Compound & Symmetry & Method & Remark & Result \\
\hline
Tl$_{2}$Cu$_{2}$MnBr$_{6}$ & No. 12 & r²SCAN+U+rVV10 & - & field gradient Vzz (Mn) 2.17 ×10²¹ V/m²; field gradient's asymmetry (Mn) 0.22; quadrupole coupling size (Mn) 17.3 MHz; highest NQR line (Mn) 5.16 MHz \\
Cu$_{6}$Zn$_{6}$In & No. 71 & DFT-r2SCAN & - & reflectance (450 nm) 76 %; reflectance (550 nm) 80 %; reflectance (633 nm) 80 %; reflectance (650 nm) 80 % \\
La$_{3}$Fe$_{2}$Cu$_{2}$Si$_{4}$ & No. 71 & DFT-r2SCAN & - & elastic constant (C11) 185 GPa; elastic constant (C12) 51.0 GPa; elastic constant (C13) 57.7 GPa; elastic constant (C22) 148 GPa; elastic constant (C23) 64.4 GPa; elastic constant (C33) 156 GPa \\
Sc$_{4}$ZrCu$_{5}$ & No. 123 & DFT-r2SCAN & - & elastic constant (C11) 147 GPa; elastic constant (C12) 76.9 GPa; elastic constant (C13) 77.4 GPa; elastic constant (C33) 150 GPa; elastic constant (C44) 47.6 GPa; elastic constant (C66) 49.1 GPa \\
Ni$_{8}$AlAs$_{2}$ & No. 71 & DFT-r2SCAN & - & states at the Fermi level 0.48 per eV per atom \\
Rb$_{3}$NdTm$_{2}$O$_{6}$ & No. 12 & DFT-HSE06 & 4f levels left out & computed least direct gap 5.05 eV \\
Mg$_{5}$MoRh$_{6}$ & No. 71 & DFT-r2SCAN & - & formation energy -0.48 eV/atom \\
ScAu4ZnAl2 & R-3m & DFT-r2SCAN & - & absorption of a small sphere in water (400 to 700 nm) 18 μm²/μm³; absorption of a small sphere in water (700 to 1350 nm) 3.4 μm²/μm³ \\
YSc$_{4}$In$_{15}$ & No. 123 & DFT-r2SCAN & - & plasma frequency 5.64 eV; rms Fermi velocity 7.47 ×10⁵ m/s; resistivity times mean free path 12.7 ×10⁻¹⁶ Ω m²; lowest plasma frequency 5.61 eV; highest plasma frequency 5.71 eV; resistivity times mean free path along best axis 12.6 ×10⁻¹⁶ Ω m² \\
NaTcF6 & R-3 & DFT-HSE06 & - & computed least direct gap 2.11 eV \\
Ba$_{9}$Nb$_{2}$(N$_{3}$)N$_{9}$ & No. 2 & DFT-r2SCAN & - & mean Bader charge (Ba) 1.36 e; mean Bader charge (Nb) 2.16 e; mean Bader charge (N) -1.38 e \\
Ag$_{3}$ZnF$_{8}$ & No. 8 & DFT-r2SCAN & - & net magnetic moment 0.00 μB/atom \\
LaGa$_{2}$Al & No. 12 & DFT-r2SCAN & - & mean Bader charge (La) 1.40 e; mean Bader charge (Ga) -1.18 e; mean Bader charge (Al) 0.97 e \\
rubidium hexachlorostannate & No. 225 & r²SCAN+rVV10 & - & bulk modulus 18 GPa \\
SrAg3Al3 & P21/m & DFT-r2SCAN & - & interband ε2 (3 eV) 12; interband ε2 (5 eV) 3.5 \\
Y$_{5}$Pt$_{2}$O$_{12}$ & No. 12 & DFT-r2SCAN & - & resistivity times mean free path along worst axis 357 ×10⁻¹⁶ Ω m²; spin polarisation of current -99 % \\
Ca$_{3}$Cu$_{2}$In$_{3}$ & No. 12 & DFT-r2SCAN & - & wavelength (dip in reflectance) 580 nm; reflectance (dip in reflectance) 57 % \\
YC & C2/m & r²SCAN+rVV10 & - & elastic constant (C44) 37.1 GPa; elastic constant (C55) 33.5 GPa; elastic constant (C66) 28.4 GPa; elastic constant (C15) -7.5 GPa; elastic constant (C25) 1.3 GPa; elastic constant (C35) -1.4 GPa \\
RbMnPaSe4 & P21/m & r²SCAN+rVV10 & - & band centre from the valence band top (filled shells, Pa 5f) -1.68 eV; electrons per atom (filled shells, Se 4p) 4.6; band centre from the valence band top (filled shells, Se 4p) -2.65 eV \\
TiTaSnC & No. 187 & DFT-r2SCAN & - & shear modulus 75.0 GPa; Young's modulus 196 GPa; Poisson ratio 0.30; density 9.86 g/cm³; hydrostatic bulk modulus 166 GPa; universal anisotropy index 0.38 \\
ZnCoF$_{6}$ & No. 148 & r²SCAN+U & - & net magnetic moment 0.00 μB/atom \\
PuCl2F2 & Cmmm & r²SCAN+rVV10 & - & energy above hull 150 meV/atom; cohesive energy 4.50 eV/atom; density 5.44 g/cm³; formation energy with spin-orbit coupling -2.907 eV/atom \\
ZrCoNi$_{2}$ & No. 123 & DFT-r2SCAN & - & absorption of a small sphere in water (400 to 700 nm) 7.8 μm²/μm³; absorption of a small sphere in water (700 to 1350 nm) 2.4 μm²/μm³ \\
CsTmZnSe$_{3}$ & No. 63 & r²SCAN+rVV10 & - & field gradient Vzz (Cs) 6.24 ×10²¹ V/m²; field gradient's asymmetry (Cs) 0.40; quadrupole coupling size (Cs) 0.518 MHz; highest NQR line (Cs) 0.109 MHz; field gradient Vzz (Zn) -3.66 ×10²¹ V/m²; field gradient's asymmetry (Zn) 0.21 \\